We ran HSE12s+SOC on the (11-20) LaPtPdIn surface in R3m (4.6 Å slab) (remark: doubtful: it includes the strain energy of another functional's geometry) and found that its surface energy is 1.1 J/m2.
We ran HSE on the (101) Au2In surface in I4/mcm (11.4 Å slab) (remark: doubtful: it includes the strain energy of another functional's geometry) and found that its surface energy is 0.7 J/m2.
We ran PET-MAD-S 1.6 (machine-learned potential) on the (001) Zr4N5 surface in C2/m (20.4 Å slab) and found that its surface energy is 1.4 J/m2.
When the (100) surface of MgZn2SSe2 in I-4m2 (9.9 Å film) is calculated with SevenNet-0 (machine-learned potential), the surface energy is 0.4 J/m2.
When the (11-20) surface of SrAuBi in P-6m2 (9.5 Å film) is calculated with r²SCAN, the surface energy is 0.6 J/m2.
When the (010) WMoGeSi3 surface in Cmcm (4.0 Å slab) is calculated with HSE (remark: doubtful: it includes the strain energy of another functional's geometry), the surface energy is 2.4 J/m2.
We ran r2SCAN+D3(BJ)+SOC on the (110) surface of Ag3Cu2 in P4mm (8.1 Å film) (remark: doubtful: it includes the strain energy of another functional's geometry) and found that its surface energy is 1.6 J/m2.
We ran GGA-PBEsol on the (11-20) delafossite PdCoO2 surface (8.4 Å slab) and found that its surface energy is 1.7 J/m2.
We ran GGA-PBEsol on the (110) surface of TiFeCuAl in F-43m (12.4 Å film) and found that its surface energy is 2.1 J/m2.
We ran HSE on the (110) Nb5Pd4As4 surface in I4/m (7.4 Å slab) (remark: doubtful: it includes the strain energy of another functional's geometry) and found that its surface energy is 1.4 J/m2.
We ran HSE12 on the (010) FeCr2Se4 surface in C2/m (3.6 Å slab) (remark: doubtful: it includes the strain energy of another functional's geometry) and found that its surface energy is 0.6 J/m2.
When the (100) surface of CsAgCdTe2 in I-4m2 (6.8 Å film) is calculated with r²SCAN, the surface energy is 0.4 J/m2.